Calculations on chalcopyrite BeSnAs2 (temperature: 900, bands: hse06, carriers: holes, doping: 19) with strained cells' stresses (r2SCAN) yield a longitudinal (P-wave) modulus fed into AMSET of 130 GPa.
Calculations on Al2Te2Se [Imm2] with strained cells' stresses (r2SCAN+rVV10) yield a longitudinal (P-wave) modulus fed into AMSET of 55 GPa.
Calculations on Cu4HfSe4 [P-43m, cubic] (temperature: 600, bands: hse06, carriers: electrons, doping: 19) with strained cells' stresses (r2SCAN) yield a longitudinal (P-wave) modulus fed into AMSET of 110 GPa.
With strained cells' stresses (r2SCAN), we obtain for In6WO12 [R-3, rhombohedral] a longitudinal (P-wave) modulus fed into AMSET of 267 GPa.